First-principles data

monoclinic Sr2EuB2O6 in C2/m, No. 12
functional: r2SCAN+U
average on-site plus induced spin moment μs per Eu: 7 μ_B

rhombohedral MnHgBr4 in R-3m, No. 166
functional: r2SCAN+U+rVV10
average on-site plus induced spin moment μs per Mn: 5 μ_B

rhombohedral MnNiBi2O6 in R3, No. 146
functional: r2SCAN+U
average on-site plus induced spin moment μs per Ni: 2 μ_B
average on-site plus induced spin moment μs per Mn: 3 μ_B

orthorhombic Zn2CoLa in Cmcm, No. 63
functional: r²SCAN
average on-site plus induced spin moment μs per Co: 0.90 μ_B

Ba2YTiO6 in Fm-3m
functional: r²SCAN
average on-site plus induced spin moment μs per O: 0.17 μ_B

monoclinic RuGaSr2O6 in C2/m, No. 12
functional: r²SCAN
average on-site plus induced spin moment μs per Ru: 2.89 μ_B

Mg6NiCoO8 in P4/mmm
functional: r²SCAN
average on-site plus induced spin moment μs per Ni: 1.87 μ_B
average on-site plus induced spin moment μs per Co: 2.9 μ_B

triclinic CoSb2S2O4F12 in P-1, No. 2
functional: r2SCAN+U+rVV10
average on-site plus induced spin moment μs per Co: 3 μ_B